DFT results

TiW2HfO8 (010) surface [Cmmm], 10.3 Å slab by revPBE -> N(E) within ~0.2 eV of EF 0.534 states/eV per atom
GeSiO4 (100) surface [Pmn2_1], 7.0 Å slab by HSE06@PBE -> theoretical band-gap energy 2.9 eV
ZrNb3C4 [R-3m], (11-20) surface, 4.8 Å film by PBE (remark: doubtful: it includes the strain energy of another functional's geometry) -> surface energy σ 3.2 J m⁻²
IrCu5 [C2/m] by PBEsol -> N(E) within ~0.2 eV of EF 0.575 states/eV per atom
CrMoC2 [P-3m1] by PBEsol -> incompressibility 359 GPa
InGaSc2O6 [Cm] by PBE -> mean atomic volume 13 A^3/atom
AlGa2YN4 [Pm] by MACE-MPA-0 (machine-learned potential) -> mean atomic volume 13 A^3/atom
Ti2ZrHfS8 [P1] by r2SCAN (remark: doubtful: it includes the strain energy of another functional's geometry) -> ΔEf -1.5 eV per atom
tetragonal spinel LiZnNbO4 [P4322], W substituting for Nb, 1 in 4 by PBEsol -> lattice constant a 6.053 Å, lattice constant c 8.387 Å, doped-site bond distance d_avg, averaged over the 6 nearest neighbours 1.962 Å, change in average atomic volume 0.128 %
MoW2S5Se, Bi substituting for S (site 4 of 5) in a sheet, 1 out of 15 by PBEsol (remark: doubtful) -> ionization energy 5.6 eV
MnBi [P63/mmc], Sb substituting for Bi, 25% Sb by LDA -> net spin magnetic moment per cell 11.04 Bohr magnetons, highest spin magnetic moment among all atomic sites 2.861 Bohr magnetons
dhcp K (10-10) surface [P6_3/mmc], 8.2 Å slab by PBEsol (remark: doubtful: it includes the strain energy of another functional's geometry) -> surface energy σ 0.1 J m⁻²; vs experimental value: K (bcc, Im-3m): mean surface energy 0.149 J/m²